First-principles data

At the PBEsol at r2SCAN's lattice level, Li on Ga's site next to Mn on Ga's site in wurtzite GaN (space group P63mc) (charge 0, Cs symmetry, local vibrational mode: the 3rd highest of 7, mostly of atoms other than the defect's Li, in a phonon gap) (remark: its lab check passed, but had no case like this) shows a harmonic vibrational frequency of 476 1/cm.

According to r2SCAN+rVV10, the band of the O-H stretch of hydrogen-bonded OH bonded to Hf and Si (one mode per cell) at the reacting site before the step O-HfI3* + H2O → O-HfI2(OH)* + HI (earlier: HfI4 binds at O-H and loses I as HI) on hydroxylated (101) face of α-cristobalite SiO2 with 4.9 OH nm⁻² present as single silanols (1.6 nm² surface cell) (remark: such values missed their lab check in r2SCAN+rVV10) has a harmonic frequency of 3491 1/cm and a harmonic band position after H → D exchange of 2543 1/cm.

At the r2SCAN+rVV10 level, a gain peak (mostly the rock of CH3 bonded to N; the lower in wavenumber of 2 such) in the infrared difference spectrum (after less before, reacting groups only, field normal to the surface, 20 cm-1 line width) of the step HfCp(NMe2)3 → Hf(C5H5)(NMe2)2* + NMe2* on bare p(2x2) Si(100) slab with buckled Si–Si dimers (1.2 nm² surface cell) (remark: the product may have lower forms) shows a harmonic frequency of 1063 1/cm.

At the rev-vdW-DF2 level, the band of the umbrella of CH3 bonded to Si (3 modes per cell) at the reacting site after the step N-H* + SiMe3(NMe2) → N-SiMe3* + HNMe2 on aminated monoclinic HfO2(001) with surface densities of 3.8 bridging NH2/nm² and 3.8 bridging OH/nm² (1.1 nm² surface cell) (remark: such values missed their lab check in r2SCAN+rVV10; the product may have lower forms) shows a mean harmonic wavenumber weighted by IR intensity of 1233 1/cm.